First-principles data

Ru5Ir (space group P-62m), (10-10) surface, 16.2 Å film
functional: DFT (LDA)
remark: doubtful: it includes the strain energy of another functional's geometry
surface energy σ: 4.1 J/m2

Ti2Ni3Cu3 (space group R32), (10-10)-oriented surface, t_film = 3.9 Å
functional: MACE-MPA-0 (machine-learned potential)
surface energy σ: 1.7 J/m2

ordered In0.5Al0.5Te (space group R3m), (11-20)-oriented surface, t_film = 10.1 Å
functional: r2SCAN+SOC
surface energy σ: 0.2 J/m2

Rh3Pt (space group I4/mmm), (100)-oriented surface, t_film = 7.6 Å
functional: BEEF-vdW
remark: doubtful: it includes the strain energy of another functional's geometry
surface energy σ: 2.2 J/m2

Ru2AgCu3 (space group Amm2), (010)-oriented surface, t_film = 6.3 Å
functional: DFT-PBEsol
surface energy σ: 1.9 J/m2

NiCu5Al6 (space group Cmmm), (010)-oriented surface, t_film = 6.2 Å
functional: DFT-PBEsol
surface energy σ: 1.1 J/m2

RhCo3Ni2 (space group P3m1), (11-20)-oriented surface, t_film = 6.3 Å
functional: DFT-HSE06
remark: doubtful: it includes the strain energy of another functional's geometry
surface energy σ: 1.7 J/m2

Sr3SSe2 (space group Immm), (010)-oriented surface, t_film = 9.2 Å
functional: rSCAN
remark: doubtful: it includes the strain energy of another functional's geometry
surface energy σ: 0.4 J/m2

Ca2Cu4SiGe (space group P-3m1), (10-10) surface, 7.1 Å film
functional: DFT-PBEsol
surface energy σ: 1.4 J/m2

CaSc2Pt3 (space group P4/mmm), (110)-oriented surface, t_film = 9.2 Å
functional: DFT-HSE06
remark: doubtful: it includes the strain energy of another functional's geometry
surface energy σ: 1.1 J/m2

TiNbNi (space group Ima2), (010) surface, 6.1 Å film
functional: optB88-vdW
remark: doubtful: it includes the strain energy of another functional's geometry
surface energy σ: 2.5 J/m2

MgNb2Ir2 (space group P4/mbm), (100) surface, 7.6 Å film
functional: DFT-HSE06
remark: doubtful: it includes the strain energy of another functional's geometry
surface energy σ: 2.7 J/m2

Hf2IrPd (space group Cmcm), (001)-oriented surface, t_film = 8.6 Å
functional: PET-OMat-S (machine-learned potential)
surface energy σ: 1.6 J/m2

BaSr4Ca8 (space group C2/m), (110) surface, 5.2 Å film
functional: DFT-HSE06
remark: doubtful: it includes the strain energy of another functional's geometry
surface energy σ: 0.4 J/m2

CaYPt4In2 (space group P-6m2), (11-20)-oriented surface, t_film = 6.8 Å
functional: DFT-PBEsol
surface energy σ: 1.2 J/m2

scheelite-type LuVO4, (101)-oriented surface, t_film = 4.5 Å
functional: PET-MAD-S 1.6 (machine-learned potential)
surface energy σ: 0.8 J/m2

MoNi2Si3 (space group R3m), (11-20) surface, 5.6 Å film
functional: PET-OMat-S (machine-learned potential)
surface energy σ: 1.7 J/m2

LaIr2PdAl4 (space group R-3m), (10-10) surface, 3.7 Å film
functional: BLYP
remark: doubtful: it includes the strain energy of another functional's geometry
surface energy σ: 1.1 J/m2

Cu2SnS3 (space group Fdd2), (010)-oriented surface, t_film = 17.1 Å
functional: PET-OMat-S (machine-learned potential)
surface energy σ: 0.4 J/m2

Ni3AuInBi (space group P3m1), (11-20)-oriented surface, t_film = 8.8 Å
functional: MS-PBEl
remark: doubtful: it includes the strain energy of another functional's geometry
surface energy σ: 0.8 J/m2

Pb5CdS6 (space group P-3m1), (10-10)-oriented surface, t_film = 7.1 Å
functional: DFT-PBEsol
surface energy σ: 0.4 J/m2

CdHg2Zn2Se5 (space group I-4m2), (100)-oriented surface, t_film = 4.2 Å
functional: DFT (LDA)
remark: doubtful: it includes the strain energy of another functional's geometry
surface energy σ: 0.3 J/m2

ramsdellite TiO2 (space group Pnma), (100)-oriented surface, t_film = 18.8 Å
functional: DFT-r2SCAN
surface energy σ: 0.7 J/m2
experiment: TiO2 (rutile, P42/mnm): mean surface energy = 2.2 J/m² (anhydrous surface)

Nb5Ir4Pd (space group P4/mmm), (101)-oriented surface, t_film = 5.6 Å
functional: DFT-HSE06
remark: doubtful: it includes the strain energy of another functional's geometry
surface energy σ: 2.9 J/m2